Crystal & Symmetry & Case & Method & Energy of substitution [eV] \\
\hline
Cu₂BaSe₂ & I4/mmm & substitutional Cl impurity at the Se site, 1 of 10 replaced & DFT (PBE) & 0.3 \\
Mn₃Se₂Te & P3̄m1 & substitutional Bi impurity at the Te site, 1 of 6 replaced & DFT (PBEsol) & 1.3 \\